formula; system; theory; remark; result
amorphous HfO2 surface bearing 6.7 OH groups per nm²; "reaction O-[C4H12NSi]* + Hf(MeCp)2Me(OMe) → O-Hf(MeCp)2(OMe)* + [C4H12NSi]Me (Hf(MeCp)2Me(OMe) = methoxo(methyl)bis(methylcyclopentadienyl)hafnium) at a full inhibitor layer of bis(dimethylamino)dimethylsilane (bound by SiMe2(NMe2)2 + H* → SiC4H12N* + C2H7N; 1.7 per nm²), less one molecule per cell,, 1.19 nm² cell, gas at 10 Pa"; transition-state theory on ωB97M-V//r2SCAN+rVV10; "not checked against measurements; an unconfirmed saddle; one patch of a glass that a learned potential made; other bonds change too; with estimated vibrations"; log10 of the surface reaction rate constant relative to the adsorbed state, k in s⁻¹, T = 250 °C -18.7
N vacancy near the interface of a SiO2 layer on top of Si3N4; 1.1 Å into the amorphous Si3N4 from interface 2, at a site bonded to 3 Si; HSE; "one site in one model; the defect moves or rebonds away from this site; this method missed its lab check"; "charge transition level above the a-Si3N4 VBM for +1 → 0, at the fixed geometry of the initial charge state 3.82 eV; reorganization energy in the final charge state, q = +1 → 0 1.53 eV; charge transition level above the a-Si3N4 VBM for 0 → +1, at the fixed geometry of the initial charge state 0.98 eV; reorganization energy in the final charge state, q = 0 → +1 1.31 eV; mass-weighted structural difference between the equilibrium geometries in charge states +1 and 0 2.8 amu^½ Å"
otherwise H-covered Si(001)-2×1; band of the symmetric B-H stretch of BH2 bonded to two Si (one mode per cell) at the reacting site after the step B2H6(g) → BH3* + BH3(g) (at the two atoms of one dimer (bare Si and bare Si)), 2.4 nm² cell; rev-vdW-DF2; "not checked against measurements; the product may have lower forms"; integrated IR absorption intensity per cell, polarised along the surface normal 20 km/mol
amorphous multicomponent oxide with In, Ga and Zn cations in a mole ratio of 2:1:2; "Zn atom (bonded to 4 O; 2.49 Å from the defect) at an O vacancy holding two H (charge 0; as two H on metals; the missing O was bonded to 3 In and 1 Ga; nearest metals Ga at 1.9 Å, In at 2.3 Å, In at 2.6 Å, In at 2.6 Å and Ga at 3.3 Å)"; r²SCAN; "such values missed their lab check; a learned potential made the glass"; "⁶⁷Zn NQCC (C_Q) 28.8 MHz; η (EFG) 0.49"
low-density amorphous InGaZnO4 (4.75 g/cm³); O atom (neighbours Zn at 1.87 Å (which has 3 O), In at 2.09 Å (5 O), In at 2.10 Å (5 O)), defect-free, quenched sample 4; r2SCAN ΔSCF; "not checked against measurements; a learned potential made the glass"; ΔBE(O 1s) relative to the O mean in the defect-free film -0.09 eV
periclase (MgO); Ni atom occupying a Mg lattice site, neutral, 2 unpaired electrons; HSE06 (partly with r2SCAN force constants) + T-matrix and Boltzmann transport; "the same calculation in r2SCAN missed its lab check; leaves out scattering by the defect's spin or reorientation"; defect concentration for a 10% reduction in lattice thermal conductivity at 300 K 6.2e+19 cm^-3
Cu2O(100) with 5.6 bridging OH per nm² (a model of copper's native oxide); reaction Ru(tmm)(CO)3 → Ru(tmm)(CO)2* + CO (Ru(tmm)(CO)3 = tricarbonyl(trimethylenemethane)ruthenium), 1.43 nm² cell; rev-vdW-DF2//r2SCAN+rVV10; "r2SCAN+rVV10 missed its lab check on barriers; the saddle may be that of another motion"; "activation energy from the adsorbed state 1.48 eV; transition-state energy relative to the separated reactants 0.92 eV"
a Ga dangling bond (backed by three N) with Si in place of the Ga near the interface of Al2SiO5 on GaN(0001); 0.8 Å into the GaN from interface 1, the Ga face, (0001), of GaN against Al2SiO5; HSE; one site in one model; "net spin moment, q = +1 1 μB; Si–N bond length, the shortest bond of the Si atom, in charge state +1 1.782 Å; IAO charge on the silicon atom (q = +1) 1.11 e; Hirshfeld spin moment of the Si atom carrying the most spin, charge state +1 0.55 μB"
fcc Ir(001)/O/fcc Ir(001) junction with 3.4 O atoms per nm²; listed from the bottom up, close-packed rows parallel; r²SCAN; "this method missed its lab check; an idealized interface; the parted faces rebuild"; work of separation at the weakest cut 4.77 J m-2
reaction Mo(CH2CHCH2)Cp(CO)2* + O* → Mo(CH2CHCH2)(CO)2* + cyclo[CH(O)CHCHCHCH]* on Mo(321); -; r2SCAN+rVV10//rev-vdW-DF2; "the same calculation in rev-vdW-DF2 missed its lab check; the barrier may be far too high, as the path may not begin at the reactant's lowest pose; only an estimate, as no saddle converged"; E_TS − E_IS, with the reactants adsorbed separately as the initial state 4.22 eV
pair of neutral Ge and Mo atoms in vacuum; lowest electronic state found, relative to the separate atoms; scalar-relativistic LDA; not checked against measurements; "pair interaction energy at an interatomic distance of 0.3 Å 8488.1 eV; pair interaction energy at an interatomic distance of 0.35 Å 5706.6 eV; pair interaction energy at an interatomic distance of 0.4 Å 3944.6 eV; pair interaction energy at an interatomic distance of 0.45 Å 2834.0 eV; pair interaction energy at an interatomic distance of 0.5 Å 2087.5 eV; pair interaction energy at an interatomic distance of 0.6 Å 1097.9 eV"
gas-phase reaction CH2CHCHO → CH2CHCO + H; -; ωB97M-V//PBE0-D3(BJ); -; molar enthalpy of reaction at 298 K 368.1 kJ/mol